When an Au-on-Co substitution in rhombohedral MoRuCoAl9 intermetallic (space group R3) (1 in every 4 substituted) is calculated with r2SCAN, the lattice constant a is 4.885 angstrom, the cell parameter along the c axis is 25.48 angstrom and the ⟨d_NN⟩ (dopant site, 12-fold coordination) is 2.770 angstrom.
When Al substituting for Cr in CrSnO2 (space group P63/mmc) (1 in 8) is calculated with r2SCAN, the lattice constant a is 3.046 angstrom, the cell parameter along the c axis is 13.09 angstrom, the ⟨d_NN⟩ (dopant site, 6-fold coordination) is 1.957 angstrom and the per-atom volume change ΔV/V_0 is -0.840 %.
When orthorhombic RaSr3S4 (radium strontium sulfide) (space group Cmmm) is calculated with r2SCAN, the lattice constant a is 8.783 angstrom, the lattice parameter b is 12.40 angstrom and the cell parameter along the c axis is 4.375 angstrom.
When trigonal YNi6Ge6 (yttrium nickel germanide) (space group P-31m) is calculated with r2SCAN, the lattice constant a is 5.124 angstrom and the cell parameter along the c axis is 7.814 angstrom.